First-principles data

## aqueous cleavage of the Si-H bond of Si(AsH2)(SiH3)(OH)-H (a cluster model of silicon with arsenic) by OH⁻, plus 3 explicit H2O, etchant conc. 1 M, proceeding associatively on a path other than the lowest found
ωB97M-V/C-PCM//B3LYP-D4 results
remark: this method missed its lab check
free energy of activation ΔG$_{act}$ (25 °C, max. rise from reactants or any prior minimum): 53.4 kJ/mol

## aqueous-phase scission of the gallium–oxygen bond in Ga(OH)F(H$_2$O)-OGa(OH)$_2$(H$_2$O) (a molecular model for Ga$_2$O$_3$) by the OH⁻ ion, 3 more waters included explicitly, 1 mol dm⁻³ etchant, proceeds by hydrolysis
ωB97M-V/C-PCM//B3LYP-D4 results
remark: this method missed its lab check; the metal has fewer neighbors than in many solids, so may react far more easily than its film; the metal may hold too few waters; ωB97M-V's barriers on metals are below measured ones; forms with a further bridge, which can be much lower, were left out
free energy of activation ΔG$_{act}$ (25 °C, max. rise from reactants or any prior minimum): 20.8 kJ/mol
log₁₀(k$_{TST}$/s⁻¹) per bond (25 °C, [etchant] = 1 M): 9.1

## aqueous cleavage of the Si-Ge bond of Si(OSiH3)2(GeH3)-GeH3 (a cluster model of SiGe under its native oxide) by water, direct pathway with no adduct intermediate, in pure water, 3 extra water molecules treated explicitly
LC-ωPBE-D3(BJ)/SMD//B3LYP-D4 results
remark: this method missed its lab check; ωB97M-V's barriers for Ge and SiGe are far above those from measured etch rates
free energy of activation ΔG$_{act}$ (25 °C, max. rise from reactants or any prior minimum): 87.0 kJ/mol
log10(k$_{Eyring}$/s⁻¹) per bond at 25 °C in pure water: -2.5

## the aqueous cleavage of the Si-O bond of Si(OH)3-OSi(OH)3 (a cluster model of SiO2) by water, no further explicit waters, etchant at 1 mol/L, associative path
ωB97M-V/SMD//B3LYP-D4 results
remark: this method missed its lab check
free energy of activation ΔG$_{act}$ (25 °C, max. rise from reactants or any prior minimum): 135.2 kJ/mol
log10(k$_{Eyring}$/s⁻¹) per bond at 25 °C in pure water: -10.9

## aqueous germanium–germanium bond oxidation in the GeH$_2$(OH)–GeH$_3$ cluster model of Ge with HO$_2$⁻ as the oxidant, 3 extra explicit H2O, [etchant] = 1 M, multistep oxidation, not the lowest path found
PBE0-D3(BJ)/SMD//B3LYP-D4 results
remark: this method missed its lab check; rough, as a constrained structure stands in for a saddle; ωB97M-V's barriers for Ge and SiGe are far above those from measured etch rates
free energy of activation ΔG$_{act}$ (25 °C, max. rise from reactants or any prior minimum): 79.1 kJ/mol

## InF$_2$(H$_2$O)–OIn(OH)$_2$(H$_2$O) + H2O (aqueous In–O cleavage, In$_2$O$_3$ cluster model), hydrolysis in pure water, 3 additional explicit water molecules
ωB97M-V/C-PCM//B3LYP-D4 results
remark: this method missed its lab check; the metal has fewer neighbors than in many solids, so may react far more easily than its film; the metal may hold too few waters; ωB97M-V's barriers on metals are below measured ones; forms with a further bridge, which can be much lower, were left out
free energy of activation ΔG$_{act}$ (25 °C, max. rise from reactants or any prior minimum): 58.3 kJ/mol
log10(k$_{Eyring}$/s⁻¹) per bond at 25 °C in pure water: 2.6

## aqueous Zr-O scission with H$_2$O$_2$ as the etching species (no O-O cleavage, Zr(OH)$_3$-OZr(OH)$_3$ cluster for ZrO$_2$), pathway other than the lowest located, new ligand first coordinates at the metal center, 3 additional waters treated explicitly, 1 molar etchant
r2SCAN-D4/SMD//B3LYP-D4 results
remark: this method missed its lab check; the metal has fewer neighbors than in many solids, so may react far more easily than its film; the metal may hold too few waters; ωB97M-V's barriers on metals are below measured ones; forms with a further bridge, which can be much lower, were left out
free energy of activation ΔG$_{act}$ (25 °C, max. rise from reactants or any prior minimum): 77.9 kJ/mol

## the aqueous cleavage of the Si-N bond of Si(NH2)2(OH)-NH2 (a cluster model of silicon nitride) by HF2⁻, 3 further explicit waters, etchant at 1 mol/L, associative path
LC-ωPBE-D3(BJ)/SMD//B3LYP-D4 results
remark: this method missed its lab check; ωB97M-V's Si-N barriers are far below those from measured etch rates
free energy of activation ΔG$_{act}$ (25 °C, max. rise from reactants or any prior minimum): 35.7 kJ/mol
log₁₀(k$_{TST}$/s⁻¹) per bond (25 °C, [etchant] = 1 M): 6.5

## Si(GeH$_3$)F$_2$-H + CH3CO3H reaction in water (Si-H bond oxidation, SiGe cluster model), stepwise oxidation mechanism, 3 additional explicit waters, etchant concentration 1 mol/L
LC-ωPBE-D3(BJ)/SMD//B3LYP-D4 results
remark: this method missed its lab check
free energy of activation ΔG$_{act}$ (25 °C, max. rise from reactants or any prior minimum): 89.5 kJ/mol
log₁₀(k$_{TST}$/s⁻¹) per bond (25 °C, [etchant] = 1 M): -2.9

## rupture of the Si–N linkage of Si(OH)$_3$–NH$_2$ (a molecular model of silicon nitride) on reaction with the F⁻ ion in water, with 2 extra explicit water molecules and 1 M etchant, via an associative route
DLPNO-CCSD(T)/CBS//B3LYP-D4 plus ωB97M-V/SMD solvation results
remark: this method missed its lab check; ωB97M-V's Si-N barriers are far below those from measured etch rates
free energy of activation ΔG$_{act}$ (25 °C, max. rise from reactants or any prior minimum): 37.2 kJ/mol
log₁₀(k$_{TST}$/s⁻¹) per bond (25 °C, [etchant] = 1 M): 6.3

## aqueous cleavage of the Si-H bond of Si(BH3⁻)(SiH3)(OH)-H (a cluster model of silicon with boron) by F⁻, plus 3 explicit H2O, etchant conc. 1 M, proceeding associatively on a path other than the lowest found
PBE0-D3(BJ)/SMD//B3LYP-D4 results
remark: this method missed its lab check; continuum solvation is poor at so high a charge
free energy of activation ΔG$_{act}$ (25 °C, max. rise from reactants or any prior minimum): 110.8 kJ/mol

## aqueous-phase scission of the indium–antimony bond in In(OH)$_2$(H$_2$O)-SbH$_2$ (a molecular model for InSb) by the OH⁻ ion, 3 more waters included explicitly, 1 mol dm⁻³ etchant, proceeds by hydrolysis
ωB97M-V/SMD//B3LYP-D4 results
remark: this method missed its lab check; the metal has fewer neighbors than in many solids, so may react far more easily than its film; the metal may hold too few waters; ωB97M-V's barriers on metals are below measured ones
free energy of activation ΔG$_{act}$ (25 °C, max. rise from reactants or any prior minimum): 124.1 kJ/mol
log₁₀(k$_{TST}$/s⁻¹) per bond (25 °C, [etchant] = 1 M): -8.9